Simulation summary

formula; space group; case; method; remark; result
YRe4Si2; P42/mnm; (001) surface, 8.2 Å film; DFT (r2SCAN); -; electron work function 4.6 eV
(100)-oriented MnMg3O4 surface; I4/mmm, no. 139; 4.3 Å slab; hybrid DFT (HSE06); not the ground state; calculated bandgap energy 2.1 eV
Al4Co8ScZr3; Pm-3m, no. 221; -; DFT (PBEsol); -; net spin moment 0.2 μB per atom
(110)-oriented BiCa2As surface; P4/mmm, no. 123; 10.0 Å slab; hybrid DFT (HSE06); -; electron work function 3.8 eV
CoTaTe2; P2_1/c, no. 14; P-for-Te substitution (PTe) (5-fold site), 1 of 16 replaced; rVV10; -; mean density of states in a window of roughly ±0.4 eV centred on EF 0.771 states/eV per atom
Ga2ZnSc3; P4/mmm, no. 123; Si-for-Ga substitution (SiGa), 1 of 8 replaced; AM05; -; mean density of states in a window of roughly ±0.4 eV centred on EF 0.586 states/eV per atom
PbMnSc; P4/nmm, no. 129; -; MACE-MPA-0 (machine-learned potential); -; cell volume per atom 22 Å³/atom
ordered ZrFe4Si1.5Ge0.5; Amm2, no. 38; -; hybrid DFT (HSE06); -; "mean density of states in a window of roughly ±0.4 eV centred on EF 0.384 states/eV per atom; spin polarization near the Fermi level -24.69 %; max. atomic spin moment ms 3.075 Bohr magnetons"
Al6Cu2AgNi; P3m1, no. 156; Au-for-Ni substitution (AuNi), 1 of 4 replaced; MACE-MPA-0 (machine-learned potential); -; substitution energy E_sub 0.9 eV
Sc2YSb3; -; film, in (100) orientation,, ~8 Å thick ({110} of the parent cubic lattice); DFT (r2SCAN); -; electron work function 4.1 eV
Tl3Fr2I5; C2/m, no. 12; neutral Tl monovacancy (VTl) (5-fold site), 30-atom simulation cell, with respect to the elemental phases; PET-MAD-S 1.6+D3(BJ) (machine-learned potential); -; defect formation energy 0.1 eV
(001)-oriented Ra2GeO4 surface; I4/mmm, no. 139; 6.7 Å slab; hybrid DFT (HSE06); -; conduction band minimum below the vacuum level 0.8 eV